Calculated properties

[r²SCAN] MgNi2In4 (R-3m): lattice constant a = 4.320 Å, unit-cell edge length c = 26.93 Å, calculated density = 6.880 g/cc, average nearest-neighbor distance = 2.646 Å, minimum nearest-neighbour distance = 2.631 Å
[r²SCAN] Pd4Ag5Sn3 (No. 156), point defect As_Sn (next to 6 Ag and 6 Sn), substituted fraction x = 1/12: lattice constant a = 3.087 Å, unit-cell edge length c = 26.56 Å, mean dopant-site bond length (CN = 12) = 3.050 Å, change in average atomic volume = -0.843 %
[r²SCAN] Mg3Y3IrCuZn (No. 143): lattice constant a = 7.576 Å, unit-cell edge length c = 3.914 Å
[r2SCAN+rVV10] CaGe2P2 (No. 12): lattice constant a = 6.598 Å, unit-cell edge length b = 3.810 Å, unit-cell edge length c = 8.409 Å, calculated density = 4.025 g/cc, average nearest-neighbor distance = 2.572 Å, average nearest-neighbor distance around Ge (CN = 3) = 2.491 Å
[r²SCAN] Ba3MgTaNbO9 (No. 156): lattice constant a = 5.783 Å, unit-cell edge length c = 7.102 Å
[PBEsol] MnFe2Al (I4/mmm), Mg substituting for Mn, 1 in 8: lattice constant a = 3.974 Å, unit-cell edge length c = 5.622 Å, mean dopant-site bond length (CN = 8) = 2.504 Å, change in average atomic volume = 1.329 %
[PBEsol] Ta4Ga2C, (100) film, about 7 Å thick (on the ordered crystal's own axes): lattice constant a = 3.059 Å, unit-cell edge length b = 9.865 Å, average nearest-neighbor distance = 2.265 Å, vertical height h between the lowest and highest atoms = 5.502 Å
[PBEsol] Ca2MgAg3Al4 (C222), Ge substituting for Al (site 1 of 3), 1 in 12: lattice constant a = 5.877 Å, unit-cell edge length b = 5.874 Å, unit-cell edge length c = 11.98 Å, mean dopant-site bond length (CN = 8) = 2.800 Å, change in average atomic volume = -0.114 %
[PBEsol] NiPt (No. 141): lattice constant a = 3.687 Å, unit-cell edge length c = 7.570 Å, calculated density = 16.38 g/cc, average nearest-neighbor distance = 2.607 Å, minimum nearest-neighbour distance = 2.607 Å
[r²SCAN] vanadium aluminum carbide MAX phase (No. 194), point defect Cd_Al, substituted fraction x = 1/8: lattice constant a = 2.895 Å, unit-cell edge length c = 13.21 Å, mean dopant-site bond length (CN = 12) = 2.844 Å, change in average atomic volume = 1.547 %
[r²SCAN] Cu8Si (No. 139): lattice constant a = 7.537 Å, unit-cell edge length c = 3.649 Å, calculated density = 8.595 g/cc, average nearest-neighbor distance = 2.496 Å, minimum nearest-neighbour distance = 2.487 Å
[PBEsol] Mn2Fe2PtNi11 (No. 10), point defect Ru_Fe, substituted fraction x = 1/4: lattice constant a = 5.024 Å, unit-cell edge length b = 3.544 Å, unit-cell edge length c = 10.05 Å, mean dopant-site bond length (CN = 12) = 2.532 Å, change in average atomic volume = 0.886 %
[PBEsol] Al2BP2As (#119), substitutional Zn impurity at the B site, substitution level 1/5: lattice constant a = 3.695 Å, unit-cell edge length c = 16.22 Å, mean dopant-site bond length (CN = 4) = 2.442 Å, change in average atomic volume = 2.756 %
[r²SCAN] Ga3As2Sb (No. 157): lattice constant a = 7.109 Å, unit-cell edge length c = 6.767 Å
[r²SCAN] Pd (Fm-3m), V substituting for Pd, 1 in 27: lattice constant a = 3.898 Å, mean dopant-site bond length (CN = 12) = 2.707 Å, change in average atomic volume = -0.610 %
[PBEsol] La3FeO6 (No. 36): lattice constant a = 9.314 Å, unit-cell edge length b = 11.72 Å, unit-cell edge length c = 5.648 Å
[r²SCAN] CuFeCl3Br (No. 1), point defect Ni_Fe, substituted fraction x = 1/4: lattice constant a = 5.485 Å, unit-cell edge length b = 5.539 Å, unit-cell edge length c = 6.421 Å, mean dopant-site bond length (CN = 4) = 2.226 Å, change in average atomic volume = -0.644 %
[r²SCAN] Al4PAs3 (Amm2), Te substituting for P, 1 in 4: lattice constant a = 4.028 Å, unit-cell edge length b = 7.998 Å, unit-cell edge length c = 11.26 Å, mean dopant-site bond length (CN = 4) = 2.693 Å, change in average atomic volume = 1.874 %
[r²SCAN] Ir4Rh5Ni (No. 123): lattice constant a = 2.694 Å, unit-cell edge length c = 18.80 Å, calculated density = 16.34 g/cc, average nearest-neighbor distance = 2.660 Å, minimum nearest-neighbour distance = 2.594 Å
[r²SCAN] orthorhombic palladium monosilicide, point defect Cd_Pd, substituted fraction x = 1/16: lattice constant a = 5.611 Å, unit-cell edge length b = 3.459 Å, unit-cell edge length c = 6.189 Å, mean dopant-site bond length (CN = 10) = 2.757 Å, change in average atomic volume = 1.742 %
[PBEsol] TaCo2Cu (Fm-3m), Nb substituting for Ta, 1 in 8: lattice constant a = 5.772 Å, mean dopant-site bond length (CN = 8) = 2.499 Å, change in average atomic volume = 0.005 %
[r²SCAN] Y6In2NO (No. 225): lattice constant a = 9.579 Å
[r²SCAN] chalcopyrite silver indium selenide (No. 122), point defect Zn_In, substituted fraction x = 1/8: lattice constant a = 6.090 Å, unit-cell edge length c = 11.88 Å, mean dopant-site bond length (CN = 4) = 2.461 Å, change in average atomic volume = -1.887 %
[r²SCAN] Sn2GeSi (No. 11): lattice constant a = 7.421 Å, unit-cell edge length b = 4.293 Å, unit-cell edge length c = 7.423 Å, calculated density = 5.034 g/cc, average nearest-neighbor distance = 2.504 Å, β angle of the conventional unit cell = 109.4 °
[HSE06] Pb4SnSSe4 (No. 160): lattice constant a = 4.313 Å, unit-cell edge length c = 52.83 Å, calculated density = 7.582 g/cc, average nearest-neighbor distance = 3.036 Å, minimum nearest-neighbour distance = 2.948 Å
[r²SCAN] Zr2N2Te (No. 194), point defect Cl_Te, substituted fraction x = 1/6: lattice constant a = 3.702 Å, unit-cell edge length c = 13.99 Å, mean dopant-site bond length (CN = 18) = 3.381 Å, change in average atomic volume = -0.812 %
[r²SCAN] Cu2HgSnSe2Te2 (No. 5), point defect Bi_Se, substituted fraction x = 1/8: lattice constant a = 13.48 Å, unit-cell edge length b = 6.077 Å, unit-cell edge length c = 6.057 Å, mean dopant-site bond length (CN = 4) = 2.731 Å, change in average atomic volume = 1.611 %
[r²SCAN] Zr2V3Cr (No. 166), point defect Ti_V, substituted fraction x = 1/12: lattice constant a = 5.373 Å, unit-cell edge length c = 11.68 Å, mean dopant-site bond length (CN = 12) = 2.849 Å, change in average atomic volume = 0.904 %
[r²SCAN] Ti3Ir (No. 225): lattice constant a = 6.263 Å
[r²SCAN] MgZr3N4 (No. 139): lattice constant a = 4.528 Å, unit-cell edge length c = 9.107 Å, calculated density = 6.295 g/cc, average nearest-neighbor distance = 2.257 Å, minimum nearest-neighbour distance = 2.245 Å
[r²SCAN] β-mercury sulfide, point defect Cl_S, substituted fraction x = 1/16: lattice constant a = 5.966 Å, mean dopant-site bond length (CN = 4) = 2.904 Å, change in average atomic volume = 1.920 %
[r²SCAN] Sr5Zn6 (C2/m), Mg substituting for Zn (site 3 of 3), 1 in 18: lattice constant a = 4.582 Å, unit-cell edge length b = 31.84 Å, unit-cell edge length c = 4.547 Å, mean dopant-site bond length (CN = 3) = 2.751 Å, change in average atomic volume = 1.420 %